DFT results

crystal, space group, case, method, remark, substitution energy E_sub [eV]
rhombohedral scandium indium nitride (Sc3In2N5), No. 166, "aluminum dopant on an indium site, 1 out of 6", DFT (LDA), -, -2.59
rhombohedral tin germanide (Sn3Ge5), No. 146, "aluminum dopant on a germanium site (next to 4 Ge), 1 out of 20", SevenNet-0 (machine-learned potential), -, -0.03
ThCr2Si2-type Co2ScSi2, -, "platinum dopant on a cobalt site, 1 out of 10", DFT-PBEsol, -, -0.32
trigonal gallium aluminum nitride (GaAl5N6), No. 156, "selenium dopant on a nitrogen site (site 5 of 6), 1 out of 24", DFT-PBEsol, doubtful, 4.36
monoclinic MoSe4Te4W3, No. 6, "arsenic dopant on a tellurium site (site 3 of 4), 1 out of 8", optB88-vdW, -, 0.50
rhombohedral CCa2O6Si, No. 155, "lutetium dopant on a calcium site, 1 out of 8", SevenNet-l3i5 (machine-learned potential), -, -1.84
zinc-blende GaP, F-43m, "Te substituting for P, 1 in 27", vdW-DF-C09, doubtful: it includes the strain energy of another functional's geometry, 1.53
trigonal S2Se2TaW, No. 156, "bromine dopant on a selenium site (next to 3 W), 1 out of 8", rVV10, doubtful: the cell isn't fully relaxed, 0.67
monoclinic Al2GaIn2N8Y3, No. 8, "titanium dopant on an yttrium site (site 3 of 3), 1 out of 6", DFT-PBEsol, -, -0.07
GeSi7, Pm, "N substituting for Ge, 1 in 4", DFT-r2SCAN, doubtful: it includes the strain energy of another functional's geometry, 1.17
trigonal Ge5Si3, No. 156, "bismuth dopant on a germanium site (site 4 of 5), 1 out of 45", DFT-PBE, doubtful, 1.34
rhombohedral indium aluminum oxide (InAl3O6), No. 146, "zirconium dopant on an aluminum site (site 1 of 3), 1 out of 12", RPBE, doubtful: it includes the strain energy of another functional's geometry, 0.94
hexagonal chromium germanide (Cr3Ge2), No. 187, "gallium dopant on a germanium site (3-fold site), 1 out of 12", rVV10, doubtful: it includes the strain energy of another functional's geometry, 0.03
tetragonal scheelite BiO4V, No. 88, "hafnium dopant on a bismuth site, 1 out of 4", r2SCAN+rVV10, -, -5.59
tetragonal Mg2N4SiSn, No. 82, "carbon dopant on a nitrogen site, 1 out of 20", BLYP, doubtful: it includes the strain energy of another functional's geometry, 3.53
rhombohedral tantalum niobium carbide (Ta2Nb3C5), No. 166, "bismuth dopant on a tantalum site, 1 out of 8", PET-OMat-S (machine-learned potential), -, 7.59
ZrMoS4, P-6m2, "Cl substituting for S (next to 3 Zr), 1 in 16", PET-OMat-S (machine-learned potential), doubtful: it includes the strain energy of another functional's geometry, -1.13
tetragonal potassium nickel fluoride (K2NiF4), No. 139, "chromium dopant on a nickel site, 1 out of 4", DFT-PBE, -, -1.86
trigonal GaInPSb, No. 156, "nitrogen dopant on a phosphorus site (next to 1 Ga and 3 In), 1 out of 8", DFT-PBEsol, -, 1.09
monoclinic scandium indium nitride (Sc4In3N7), No. 12, "tin dopant on an indium site (site 1 of 2), 1 out of 6", PET-OMAD-S+D3(BJ) (machine-learned potential), -, -0.06
InGaSeTe, P-6m2, "Sn substituting for Ga, under -0.5% of biaxial strain in the (0001) plane (on the ordered crystal's own axes), 1 in 8", PBEsol+D3, doubtful: it includes the strain energy of another functional's geometry, 1.01
rhombohedral LaAlO3, R-3c, "Zr substituting for La, 1 in 8", SevenNet-l3i5 (machine-learned potential), -, 2.95
monoclinic Hf3S9SeZr2, No. 8, "arsenic dopant on a sulfur site (site 4 of 9), 1 out of 18", rVV10, -, 2.71
rhombohedral GeHfMg2O6, No. 146, "bismuth dopant on a hafnium site, 1 out of 4", DFT-r2SCAN, doubtful, 8.55